When the reaction Ru(chd)(CO)3 → Ru(chd)(CO)2* + CO* (Ru(chd)(CO)3 = tricarbonyl(1,3-cyclohexadiene)ruthenium) at a full inhibitor layer of butanethiol (bound by BuSH → C4H9S* + ½ H2; 5.7 per nm²) on bare Ru(0001) (1.57 nm² cell, gas at 10 Pa) is calculated with transition-state theory on optB88-vdW//r2SCAN+rVV10 (remark: not checked against measurements; from a constrained structure, not a true saddle; the inhibitors move aside, over an unknown barrier; the top may be a constrained point on the way into the layer; with estimated vibrations), the Arrhenius activation energy of the reaction from the adsorbed state (250 °C) is 3.70 eV, the log10 of the rate constant of the reaction from the adsorbed state in s⁻¹ (250 °C) is -23.6 and the log10 of the reaction probability per collision (250 °C) is -36.8.
When the reaction OH* + CF3C2H4SH → C3H4F3S* + H2O on a-SiO₂ slab with 4.1 surface OH per nm² (1.45 nm² cell, gas at 10 Pa) is calculated with transition-state theory on ωB97M-V//r2SCAN+rVV10 (remark: r2SCAN+rVV10 missed its lab check on sticking probabilities; an unconfirmed saddle; one patch of a glass that a learned potential made; the slab has a lower form; with estimated vibrations), the Arrhenius activation energy of the reaction from the adsorbed state (250 °C) is 1.58 eV, the log10 of the rate constant of the reaction from the adsorbed state in s⁻¹ (250 °C) is -3.3, the log10 of the reverse rate constant in s⁻¹ (250 °C) is 7.4 and the log10 of the reaction probability per collision (250 °C) is -13.6.
When the reaction O-H* + Ru(tmm)(CO)3 → O-Ru(CO)3(tmm·H)* (Ru(tmm)(CO)3 = tricarbonyl(trimethylenemethane)ruthenium) at a full inhibitor layer of 3-hexyne (bound by hexyne + H* → C6H11*; 2.5 per nm²) on a-HfO₂ slab with 6.7 surface OH per nm² (1.19 nm² cell, gas at 10 Pa) is calculated with transition-state theory on r2SCAN+rVV10 (remark: not checked against measurements; one patch of a glass that a learned potential made; with estimated vibrations), the Arrhenius activation energy of the reaction from the adsorbed state (250 °C) is 2.61 eV, the log10 of the prefactor of the reaction from the adsorbed state in s⁻¹ (250 °C) is 11.9, the log10 of the rate constant of the reaction from the adsorbed state in s⁻¹ (250 °C) is -13.2, the log10 of the reverse rate constant in s⁻¹ (250 °C) is 0.8 and the log10 of the forward rate per site in s⁻¹, ignoring the reverse reaction (250 °C) is -21.7.
We ran transition-state theory on optB88-vdW//r2SCAN+rVV10 on the reaction [C4H10O3Si]H* + Ru(EtCp)2 → [C4H10O3Si]Ru(EtCp)* + EtCpH (Ru(EtCp)2 = bis(ethylcyclopentadienyl)ruthenium) at a full inhibitor layer of butyltrihydroxysilane (bound by Si(nBu)(OH)3 + NH2* → SiC4H11O3* + NH3; 3.4 per nm²), less one molecule per cell, on a-Si₃N₄ surface bearing 4.3 NH₂ groups and 4.3 NH groups per nm² (1.16 nm² cell, gas at 10 Pa) (remark: not checked against measurements; its edge-sharing tetrahedra may be unusually reactive; one patch of a glass that a learned potential made; the reference layer relaxed to a lower form; the slab has a lower form; with estimated vibrations) and found that its Arrhenius activation energy of the reaction from the adsorbed state (250 °C) is 2.06 eV, its log10 of the rate constant of the reaction from the adsorbed state in s⁻¹ (250 °C) is -6.9, its log10 of the reverse rate constant in s⁻¹ (250 °C) is 4.7, its Arrhenius activation energy of desorption of the gaseous product (250 °C) is 1.86 eV, its log10 of the rate constant of desorption of the gaseous product in s⁻¹ (250 °C) is 0.5 and its log10 of the forward rate per site in s⁻¹, ignoring the reverse reaction (250 °C) is -7.1.
When the reaction AsH3 → AsH2* + H* on adsorbate-free Si₀.₅Ge₀.₅(100) with p(2×2) dimer buckling (1.22 nm² cell, gas at 10 Pa) is calculated with transition-state theory on HSE06-D3(BJ)//r2SCAN+rVV10 (remark: r2SCAN+rVV10 missed its lab check on sticking probabilities; a lower path may exist; one random arrangement of the alloy), the Arrhenius activation energy of the reaction from the adsorbed state (250 °C) is 0.30 eV, the log10 of the rate constant of the reaction from the adsorbed state in s⁻¹ (250 °C) is 9.6, the log10 of the reverse rate constant in s⁻¹ (250 °C) is 2.5 and the log10 of the forward rate per site in s⁻¹, ignoring the reverse reaction (250 °C) is 4.4.
When the reaction thiophene → C4H4S* (with its ring open) on bare TiN(100) slab (1.16 nm² cell, gas at 10 Pa) is calculated with transition-state theory on r2SCAN+rVV10 (remark: this method missed its lab check on sticking probabilities), the Arrhenius activation energy of the reaction from the adsorbed state (250 °C) is 0.89 eV, the log10 of the prefactor of the reaction from the adsorbed state in s⁻¹ (250 °C) is 13.7, the log10 of the rate constant of the reaction from the adsorbed state in s⁻¹ (250 °C) is 5.1, the log10 of the reverse rate constant in s⁻¹ (250 °C) is 8.0 and the log10 of the forward rate per site in s⁻¹, ignoring the reverse reaction (250 °C) is 3.3.
When the reaction O-H* + HfCl4 → O-HfCl3* + HCl at a full inhibitor layer of ethanol (bound by EtOH + OH* → C2H5O* + H2O; 4.5 per nm²), less one molecule per cell, on hydroxylated ZrO₂(1̄11) in the monoclinic phase, with 4.5 bridging OH/nm² (1.33 nm² cell, gas at 10 Pa) is calculated with transition-state theory on HSE06-D3(BJ)//r2SCAN+rVV10 (remark: not checked against measurements; from a constrained structure, not a true saddle; the true top may be higher; with estimated vibrations), the Arrhenius activation energy of the reaction from the adsorbed state (250 °C) is 0.58 eV, the log10 of the rate constant of the reaction from the adsorbed state in s⁻¹ (250 °C) is 7.5 and the log10 of the reaction probability per collision (250 °C) is 0.0.
When the reaction MoCl5 → MoCl4* + Cl* at a full inhibitor layer of ethanethiol (bound by EtSH → C2H5S* + ½ H2; 5.9 per nm²), less one molecule per cell, on bare Mo(110) (1.54 nm² cell, gas at 10 Pa) is calculated with transition-state theory on optB88-vdW//r2SCAN+rVV10 (remark: not checked against measurements; an unconfirmed saddle; the inhibitors move aside, over an unknown barrier; with estimated vibrations), the Arrhenius activation energy of the reaction from the adsorbed state (400 °C) is 0.17 eV, the log10 of the rate constant of the reaction from the adsorbed state in s⁻¹ (400 °C) is 11.9, the log10 of the reverse rate constant in s⁻¹ (400 °C) is 11.9 and the log10 of the forward rate per site in s⁻¹, ignoring the reverse reaction (400 °C) is 4.1.
When the reaction O-H* + SiMe2(tBu)(NMe2) → O-SiMe2(tBu)* + HNMe2 (SiMe2(tBu)(NMe2) = (tert-butyl)(dimethylamino)dimethylsilane) on a-Al₂O₃ slab with 7.2 surface OH per nm² (1.11 nm² cell, gas at 10 Pa) is calculated with transition-state theory on r2SCAN+rVV10 (remark: this method missed its lab check on sticking probabilities; one patch of a glass that a learned potential made; the saddle may be that of another motion; the slab has a lower form), the Arrhenius activation energy of the reaction from the adsorbed state (250 °C) is 1.30 eV, the log10 of the prefactor of the reaction from the adsorbed state in s⁻¹ (250 °C) is 11.0, the log10 of the rate constant of the reaction from the adsorbed state in s⁻¹ (250 °C) is -1.5, the log10 of the reverse rate constant in s⁻¹ (250 °C) is -5.5 and the log10 of the reaction probability per collision (250 °C) is -11.1.
We ran transition-state theory on r2SCAN+rVV10 on the reaction [C4H9S]* + Ru(tmm)(CO)3 → [C4H9S]Ru(tmm)(CO)2* + CO (Ru(tmm)(CO)3 = tricarbonyl(trimethylenemethane)ruthenium) at a full inhibitor layer of diethyl sulfide (bound by Et2S → C4H9S* + ½ H2; 2.7 per nm²) on pristine Cu(111) (1.48 nm² cell, gas at 10 Pa) (remark: not checked against measurements; an unconfirmed saddle; with estimated vibrations) and found that its Arrhenius activation energy of the reaction from the adsorbed state (250 °C) is 1.52 eV, its log10 of the prefactor of the reaction from the adsorbed state in s⁻¹ (250 °C) is 13.0, its log10 of the rate constant of the reaction from the adsorbed state in s⁻¹ (250 °C) is -1.6, its log10 of the reverse rate constant in s⁻¹ (250 °C) is 7.9 and its log10 of the reaction probability per collision (250 °C) is -16.4.
We ran transition-state theory on r2SCAN+rVV10 on the reaction O-H* + Ru(tmm)(CO)3 → O-Ru(CO)3(tmm·H)* (Ru(tmm)(CO)3 = tricarbonyl(trimethylenemethane)ruthenium) at a full inhibitor layer of butylphosphonic acid (bound by BuPO3H2 + OH* → PC4H10O3* + H2O; 1.4 per nm²), less one molecule per cell, on amorphous WO₃ slab with a surface OH density of 4.1 per nm², modeling the native oxide on tungsten (1.46 nm² cell, gas at 10 Pa) (remark: not checked against measurements; from a constrained structure, not a true saddle; one patch of a glass that a learned potential made; with estimated vibrations) and found that its Arrhenius activation energy of the reaction from the adsorbed state (250 °C) is 0.51 eV, its log10 of the prefactor of the reaction from the adsorbed state in s⁻¹ (250 °C) is 13.0, its log10 of the rate constant of the reaction from the adsorbed state in s⁻¹ (250 °C) is 8.1, its log10 of the reverse rate constant in s⁻¹ (250 °C) is 2.1 and its log10 of the forward rate per site in s⁻¹, ignoring the reverse reaction (250 °C) is 0.8.
When the reaction SiMe2(NMe2)2 → C6H17N2Si* + H* (by C-H scission; SiMe2(NMe2)2 = bis(dimethylamino)dimethylsilane) on pristine W(110) (1.13 nm² cell, gas at 10 Pa) is calculated with transition-state theory on rev-vdW-DF2//r2SCAN+rVV10 (remark: this method missed its lab check on sticking probabilities; with estimated vibrations), the Arrhenius activation energy of the reaction from the adsorbed state (250 °C) is 0.12 eV, the log10 of the rate constant of the reaction from the adsorbed state in s⁻¹ (250 °C) is 11.3, the log10 of the reverse rate constant in s⁻¹ (250 °C) is 6.1 and the log10 of the reaction probability per collision (250 °C) is 0.0.